Simulation summary

With rigid-ion Morse (force field), we obtain for ZnZrO3 (R3c) a single-crystal elastic constant C44 of 111.5 GPa, a VRH Poisson's ratio of 0.268, a longitudinal wave speed cL in a polycrystal of 7.282 km/s, a shear sound speed (polycrystalline) of 4.098 km/s and a ΘD (elastic) of 600.7 K.